Sc4BBi2 [No. 139] was studied in r²SCAN+SOC, where its volume equals 23 Å³/atom.

The (10-10) surface of Y3NiAl3Ge2 [P-62m] (17.9 Å film) was studied in HSE06 (remark: doubtful: it includes the strain energy of another functional's geometry), where its surface energy equals 1.1 J/m2.

Zn2In2GaGe [No. 1] was studied in GGA-PBEsol, where its density equals 7.135 g/cm³, its mean distance to the nearest neighbour equals 2.663 Å, its mean distance from Ga to its 4 nearest neighbours equals 2.687 Å and its mean distance from Ge to its 4 nearest neighbours equals 2.648 Å.

Cu2ZnSnO4 [No. 12] was studied in WC, where its calculated widest gap near the Fermi level equals 0.428 eV and its calculated gap between filled and empty levels equals 0.428 eV.

Within HSE06, Sr2TiPbO6 [No. 14] is found to have a calculated widest gap near the Fermi level of 3.340 eV and a calculated gap between filled and empty levels of 3.340 eV.

Experimentally, undoped InSe (γ, R3m) has a band gap of 1.25 eV (single crystal, 298 K, PL peak energy, exfoliated multilayer flake about 20 nm thick, photoluminescence). Within DD-RSH-CAM, substitutional gold on the indium site (Au(In)) (site 2 of 2) in gamma-InSe [No. 160] (doped with 7.14% gold) (remark: doubtful) is found to have a calculated widest gap near the Fermi level of 0.944 eV.

Within r²SCAN+SOC, a (110)-oriented Y3AlN surface [No. 63] (t_film = 6.8 Å) (remark: doubtful: it includes the strain energy of another functional's geometry) is found to have a surface energy of 1.1 J/m2.

Within r²SCAN, Ta substituting for Nb in A15 Nb3Sn [Pm-3n] (1 in 24) (remark: doubtful: the cells may differ in a second way, such as a distortion that only some of them made, so their differences needn't come from the stated change) is found to have a substitution energy of 0.2 eV.

A (110) film of TiVCoAl (about 8 Å thick, with Ga for the outermost Al) was studied in BEEF-vdW, where its net moment equals 0.7 μB/atom.

Substitutional tin on the zirconium site (Sn(Zr)) in YZr2N3 [No. 164] (1 in every 8 substituted) was studied in N12, where its density of states within about 0.4 eV of the Fermi level equals 0.312 states/eV per atom.

Within r²SCAN, Cs2K2ZnBiSb [No. 160] is found to have a shear modulus (Hill average) of 5.95 GPa, a Young's modulus (Hill average) of 15.17 GPa, a Poisson's ratio (Hill average) of 0.275, a longitudinal speed of sound in a polycrystal of 2.299 km/s, a transverse speed of sound in a polycrystal of 1.281 km/s and an elastic Debye temperature of 116.5 K.

Within HSEsol, scheelite-type RbO4I is found to have a calculated smallest direct gap of 4.653 eV.

Within MACE-MPA-0 (machine-learned potential), MnFe5Pt2Ni8 [P1] is found to have a transverse speed of sound in a polycrystal of 2.881 km/s and an elastic Debye temperature of 417.9 K.

a (010)-oriented Y6C2N surface [No. 12] (t_film = 3.5 Å) was studied in GGA-PBEsol, where its work function equals 2.8 eV.

Within MACE-MPA-0 (machine-learned potential), a (110)-oriented Zr3AuC surface [No. 63] (t_film = 9.7 Å) is found to have a surface energy of 1.9 J/m2.

Within LDA, the (100) surface of CaMgSb [I4/mmm] (8.8 Å film) is found to have a work function of 3.3 eV.

Cd4MnS4Se [No. 82] was studied in GGA-PBEsol, where its largest spin moment on one atom equals 4.128 μB.

Within vdW-DF2, a neutral K vacancy in KPuCO5 [P63/mmc] (48-atom cell) is found to have a net spin moment of the cell of 17 μB and a largest spin moment on one atom of 3.012 μB.

Substitutional molybdenum on the vanadium site (Mo(V)) in ZrVRh6 [No. 123] (1 in every 4 substituted) was studied in r²SCAN+SOC, where its density of states within about 0.4 eV of the Fermi level equals 0.689 states/eV per atom.

The (010) surface of Bi2InO4F [C2/m] (8.5 Å film) was studied in r²SCAN, where its ionization energy equals 5.7 eV.

Within mBEEF, substitutional niobium on the chromium site (Nb(Cr)) in Ag2Cr2O7 [No. 12] (1 in every 6 substituted) (remark: doubtful: the cells may be in different spin or electronic states, so their differences needn't come from the stated change) is found to have a calculated widest gap near the Fermi level of 0.923 eV and a calculated gap between filled and empty levels of 0.000 eV.

Li3Ge [Immm] was studied in GGA-PBEsol, where its calculated band gap equals 0.0 eV.

Within r²SCAN, substitutional aluminum on the nickel site (Al(Ni)) (12-fold site) in TiNi12 [No. 139] (1 in every 24 substituted) is found to have a substitution energy of -1.4 eV.

Within r²SCAN, Ba4FeCuO4F4 [No. 65] is found to have a volume of 16 Å³/atom.

InP [No. 194] was studied in MS1, where its density of states within about 0.4 eV of the Fermi level equals 0.310 states/eV per atom.

Within N12, neutral interstitial helium (He(i)) in La3YSb4 [No. 65] (32-site supercell) is found to have a density of states within about 0.4 eV of the Fermi level of 0.220 states/eV per atom.

A neutral Na vacancy in NaZnSO4F [C2/c] (32-atom cell) was studied in r²SCAN, where its mean outward shift of the defect site's first shell of neighbours equals 0.030 Å and its largest shift of a host atom equals 0.228 Å.

Within HSE06+D3, In2Al3Ga3Te4S4 [No. 8] is found to have an energy of mixing from InGa3Te2S2 and InAl3Te2S2 in the P3m1 structure of -10.58 meV/atom.

a (001)-oriented Ti3Nb2 surface [No. 139] (t_film = 7.3 Å) was studied in r²SCAN, where its density of states within about 0.2 eV of the Fermi level equals 1.986 states/eV per atom.

A neutral calcium vacancy (V(Ca)) in Ca2LaGa6 [No. 162] (54-site supercell) was studied in LDA (remark: doubtful: the cells may differ in a second way, such as a distortion that only some of them made, so their differences needn't come from the stated change), where its density of states within about 0.4 eV of the Fermi level equals 0.498 states/eV per atom.

Within r²SCAN+rVV10, Pb4Cd2O4Br3Cl [No. 1] is found to have a hole mass (harmonic mean over directions) of 1.148 m_e and an energy of mixing from Pb2CdO2Cl2 and Pb2CdO2Br2 in the C2/m structure of 1.265 meV/atom.

Within HSE06, Zr2V2Cu3AgGa8 [Fmm2] is found to have an energy of formation of -0.2 eV/atom.